First-principles data

| Compound | Case | Theory | Result |
|---|---|---|---|
| second intermediate in the aqueous cleavage of the Sn-O bond of Sn(CH3)(OH)2-OSn(OH)2CH3 (a cluster model of a tin-oxo resist) by H2O2 (keeping its O-O bond) | 3 further explicit waters, etchant at 1 mol/L, a path on which the metal first binds the new group; at this point: with the bond whole and a new group other than water on the metal | B3LYP-D4/C-PCM | r(Sn–O_leaving) 2.121 Å |
| first saddle point along the reaction coordinate for Sn–O cleavage by HF₂⁻ in water (SnO₂ modeled as a Sn(OH)₃-OSn(OH)₃ cluster) | 3 further explicit waters, etchant at 1 mol/L, a path on which the metal first binds the new group; at this point: Sn-F forms and H transfer | B3LYP-D4/C-PCM | r(Sn–O_leaving) 2.104 Å; imaginary frequency magnitude 59 cm-1; Sn-F distance (forming bond) 3.317 Å; angle between the incoming and leaving groups at the reaction center 77 deg |
| the transition state in the aqueous cleavage of the Sn-O bond of Sn(OH)3-OSn(OH)3 (a cluster model of SnO2) by acid hydrolysis with H3O⁺ | 4 further explicit waters, etchant at 1 mol/L, hydrolysis; at this point: Sn-O breaks | B3LYP-D4/C-PCM | r(Sn–O_leaving) 2.989 Å; imaginary frequency magnitude 81 cm-1 |
| gaseous Sn(OH)3⁺ | singlet, cation of: trihydroxotin | ωB97X-D3(BJ) | centre-to-ligand Sn–O distance 1.886 Å; O–Sn–O angle 120 deg |
| first intermediate in the cleavage of the Sn–O bond of the SnO₂ cluster model Sn(OH)₃-OSn(OH)₃ by H₃PO₄ in aqueous solution | 3 further explicit waters, etchant at 1 mol/L, a path on which the metal first binds the new group; at this point: with the bond whole and a new group other than water on the metal | B3LYP-D4/C-PCM | r(Sn–O_leaving) 2.174 Å |
| second intermediate in the aqueous cleavage of the Sn-O bond of Sn(OH)3-OSn(OH)3 (a cluster model of SnO2) by F⁻ | 1 further explicit water, etchant at 1 mol/L, a path on which the metal first binds the new group; at this point: with the bond whole and a new group other than water on the metal | B3LYP-D4/C-PCM | r(Sn–O_leaving) 2.129 Å; Sn–F distance to the incoming group 2.025 Å; bond angle between the newly attached and departing groups 179 deg |
| the second transition state in the aqueous cleavage of the Sn-O bond of Sn(OH)3-OSn(OH)3 (a cluster model of SnO2) by HF | 1 further explicit water, etchant at 1 mol/L, a path on which the metal first binds the new group; at this point: Sn-O breaks | B3LYP-D4/C-PCM | r(Sn–O_leaving) 3.298 Å; imaginary frequency magnitude 62 cm-1 |
| third transition state in the aqueous cleavage of the Sn-O bond of Sn(OH)3-OSn(OH)2CH3 (a cluster model of a tin-oxo resist) by HF with H3O⁺ | 3 further explicit waters, etchant at 1 mol/L, its parts already together, a path on which the metal first binds the new group; at this point: Sn-O breaks | B3LYP-D4/C-PCM | r(Sn–O_leaving) 3.167 Å; imaginary frequency magnitude 101 cm-1 |
| the second transition state in the aqueous cleavage of the Sn-O bond of Sn(CH3)(OH)2-OSn(OH)2CH3 (a cluster model of a tin-oxo resist) by HO2⁻ (keeping its O-O bond) | 3 further explicit waters, etchant at 1 mol/L, a path on which the metal first binds the new group; at this point: 2 H transfers | B3LYP-D4/C-PCM | r(Sn–O_leaving) 2.022 Å; imaginary frequency magnitude 830 cm-1 |